HISS run on TaNbW2C2 in Pm finished: density of states within about 0.2 eV of the Fermi level = 0.323 states/eV per atom
r2SCAN+SOC run on La2Zn2AsP in C2/m (remark: doubtful: it includes the strain energy of another functional's geometry) finished: energy of formation = -0.99 eV/atom
HSEsol run on ZnGa2O4 in Imma finished: theoretical smallest direct gap = 3.248 eV
GGA-PBEsol run on MoCoRh5Ga in Pmmm finished: volume = 13.3 Å³/atom
r²SCAN run on ordered Mo0.25W0.75O3 in Pm, +1.6% equibiaxial strain in (001), other strain components zero (remark: without LO-TO splitting) finished: top optical phonon = 1015 cm-1
HSE run on BaScGeF in P4/nmm, -1% equibiaxial strain in (110) finished: theoretical smallest direct gap = 1.430 eV
MS0 run on ordered AlAs0.4Sb0.6 in I-4m2 finished: volume = 27.0 Å³/atom
GGA-PBEsol run on Sr5MgS6 in C2/m, uniaxial strain ∥ [010]: -1.2% finished: energy relative to the unstrained cell = 0.884 meV/atom, uniaxial stress, positive in tension = -0.942 GPa
GGA-PBEsol run on BaSrPd2Ga2 in P-3m1 finished: phonon-limited resistivity at 300 K = 27.6 μΩ cm
HSE run on Ti2IrNi3 in R-3m finished: theoretical band gap = 0.00 eV
PET-OMAD-S (machine-learned potential) run on IrRu in Pmma finished: bulk modulus = 347 GPa
r²SCAN run on Al5N2PAs2 in R3m finished: density = 3.359 g/cm³, mean distance to the nearest neighbour = 2.129 Å, lattice constant a = 3.617 Å, lattice constant c = 45.00 Å, mean distance from the Al site to its first shell of neighbours = 2.214 Å
MACE-MPA-0 (machine-learned potential) run on In2BNP2 in Cm, uniaxial strain ∥ [001]: -0.75% finished: energy relative to the unstrained cell = 0.144 meV/atom, uniaxial stress, positive in tension = -0.346 GPa
GGA-PBEsol run on Cs2LiIrCl6 in Fm-3m finished: static permittivity = 25.5
evGW@r2SCAN run on InAl3AsSb3 in R3m finished: theoretical smallest direct gap = 0.685 eV
HSE run on Zr2Fe2Al in Immm, uniaxial strain ∥ [100]: +1.5% (remark: without LO-TO splitting) finished: top optical phonon = 325 cm-1